With PBEsol+D3, we obtain for ordered MgTe0.25Se0.75 (P-43m) a mh* (harmonic average over directions) of 0.474 m₀, a shear modulus (VRH average) of 14.28 GPa, an E_VRH of 39.05 GPa, a single-crystal elastic constant C11 of 60.35 GPa and a single-crystal elastic constant C12 of 43.39 GPa.